{"compound": "α-cristobalite SiO₂(101) slab bearing 4.9 single silanols (≡Si-OH) per square nanometer of surface", "system": "band of the bend of OH bonded to Mo (one mode per cell) at the reacting site after the step O-MoCl4* + H2O + H2O → O-MoCl3(OH)* + HCl + H2O (earlier: MoCl5 binds at O-H and loses Cl as HCl), 1.6 nm² cell", "method": "PBEsol", "remark": "not checked against measurements; the product may have lower forms", "surface-normal component of the infrared intensity per cell [km/mol]": 15}
{"compound": "(001) face of silicon (2×1 structure, rest of the surface covered with H)", "system": "band of the symmetric Ge-H stretch of GeH3 bonded to Ge (one mode per cell) at the reacting site after the step Ge2H6(g) → GeH3* + GeH3* (at neighbouring atoms of two dimers in one row (bare Si and bare Ge)), 2.4 nm² cell", "method": "PBEsol", "remark": "not checked against measurements; the product may have lower forms; rough, from few k-points", "total in-plane IR intensity per cell (both components added) [km/mol]": 5.7}